Calculations on orthorhombic TiMn2B4 (space group Immm) with phonons alone in PBEsol, with the spins held in order, at 300 K yield a phonon-limited electrical resistivity at 300 K of 18.03 μΩ-cm and an electron MFP for e-ph scattering ℓ_e-ph(300 K) of 8.6 nm.

Calculations on cubic TaFeRu2 (space group Fm-3m) with phonons alone in PBEsol, with the spins held in order, at 300 K yield a phonon-limited electrical resistivity at 300 K of 16.25 μΩ-cm and an electron MFP for e-ph scattering ℓ_e-ph(300 K) of 11.7 nm.

With phonons alone in PBEsol, with the spins held in order, at 300 K, we obtain for MgCu2-type ScFe2 a phonon-limited electrical resistivity at 300 K of 20.83 μΩ-cm and an electron MFP for e-ph scattering ℓ_e-ph(300 K) of 7.2 nm.

With phonons alone in PBEsol, with the spins held in order, at 300 K, we obtain for Heusler Rh2MnGe (space group Fm-3m) a phonon-limited electrical resistivity at 300 K of 23.58 μΩ-cm and an electron MFP for e-ph scattering ℓ_e-ph(300 K) of 7.9 nm.

With phonons alone in PBEsol, with the spins held in order, at 300 K, we obtain for cubic Ir2FeAl (space group Fm-3m) a phonon-limited electrical resistivity at 300 K of 7.71 μΩ-cm and an electron MFP for e-ph scattering ℓ_e-ph(300 K) of 43.3 nm.

Calculations on Heusler Co2MnSi (space group Fm-3m) with phonons alone in PBEsol, with the spins held in order, at 300 K yield a phonon-limited electrical resistivity at 300 K of 10.57 μΩ-cm and an electron MFP for e-ph scattering ℓ_e-ph(300 K) of 12.8 nm. As measured, it has a resistivity of 21.7 μΩ cm (full-Heusler, 300 K, given as conductivity).

Calculations on Fe3Al (space group Fm-3m) with phonons alone in PBEsol, with the spins held in order, at 300 K yield a phonon-limited electrical resistivity at 300 K of 15.96 μΩ-cm and an electron MFP for e-ph scattering ℓ_e-ph(300 K) of 10.5 nm. Experiment gives Fe3Al (Fm-3m) a resistivity of 80 μΩ cm.

Calculations on Ni2In-type MnNiGa with phonons alone in PBEsol, with the spins held in order, at 300 K yield a phonon-limited electrical resistivity at 300 K of 11.16 μΩ-cm and an electron MFP for e-ph scattering ℓ_e-ph(300 K) of 15.5 nm.

Calculations on cubic Rh2FeIn (space group Fm-3m) with phonons alone in PBEsol, with the spins held in order, at 300 K yield a phonon-limited electrical resistivity at 300 K of 7.14 μΩ-cm and an electron MFP for e-ph scattering ℓ_e-ph(300 K) of 46.9 nm.